| crystal | symmetry | system | method | remark | result |
|---|---|---|---|---|---|
| Ca2Ir2RuAu | No. 12 | - | DFT (LDA) | doubtful: it includes the strain energy of another functional's geometry | formation energy referenced to the Imma phases of CaIrAu and CaIrRu -6.155 meV/atom |
| Ta2Ru3Pd3 | No. 47 | - | mBEEF | - | average DOS within approximately ±0.4 eV of the Fermi level 0.616 states/eV per atom |
| (100)-oriented B11 TiAu surface | No. 129 | 6.6 Å film | r²SCAN+SOC | - | surface energy γ 2.04 J/m² |
| W2MoN3 | No. 1 | - | DFT (LDA) | - | average DOS within approximately ±0.4 eV of the Fermi level 0.540 states/eV per atom |
| MnSe | No. 166 | substitutional Sb on the Se site (site 1 of 2), 1 in 12 | r²SCAN-L | not the ground state | average DOS within approximately ±0.4 eV of the Fermi level 0.536 states/eV per atom; spin polarisation of the electronic states near the Fermi level 3.47 %; total magnetic moment per cell 51.07 Bohr magnetons; largest on-site spin moment 4.094 Bohr magnetons |
| HfPt8 | No. 139 | neutral O interstitial, 27-atom cell | DFT (r2SCAN) | - | average DOS within approximately ±0.4 eV of the Fermi level 0.846 states/eV per atom |
| HfTi5N4O6 | Cm | Si substituting for N (site 1 of 4), 1 in 12 | DFT (r2SCAN) | - | total magnetic moment per cell 1 Bohr magnetons; largest on-site spin moment 0.282 Bohr magnetons |
| InGa3Se4 | Pmm2 | P substituting for Se (site 2 of 4), 1 in 16 | r²SCAN+D3(BJ) | - | energy of substitution 1.75 eV |
| KLiPdCl6 | No. 149 | - | DFT (LDA) | without LO-TO splitting | highest phonon wavenumber at q = 0 (without LO–TO splitting) 373 cm⁻¹ |
| BeZn3S4 | No. 215 | - | DFT (LDA) | - | volume per atom 17.2 Å^3/atom |
| Y6ScGaN8 | No. 166 | neutral Y vacancy (site 2 of 3), 48-atom cell | DFT-PBEsol | doubtful: the moment doesn't fit the electron count, so bands are partly filled on this k-mesh | total magnetic moment per cell 2.276 Bohr magnetons; largest on-site spin moment 0.259 Bohr magnetons |
| NbWSnS6 | No. 8 | isolated sheet, 2 layers | DFT (LDA) | - | average DOS within approximately ±0.2 eV of the Fermi level 0.392 states/eV per atom |
| Al5InAs6 | No. 157 | - | TASK | - | effective mass of electrons 0.38 mₑ |
| Ta8Pb | I4/mmm | - | OFR2 | doubtful: the cell's symmetry or starting geometry may have kept it from a lower structure | average DOS within approximately ±0.4 eV of the Fermi level 0.948 states/eV per atom |
| Hf2NiSi2 | No. 12 | - | SevenNet-0 (machine-learned potential) | - | GH 46.00 GPa; Hill-averaged Young's modulus 126.3 GPa; Poisson's ratio (Hill) 0.373; isotropic aggregate VP 4.761 km/s; polycrystalline shear wave velocity 2.144 km/s; θD from elastic constants 287.7 K |
| (11-20)-oriented Cd4ZnSTe4 surface | No. 160 | 8.9 Å film | vdW-DF2 | - | ionization potential (IP) 5.64 eV |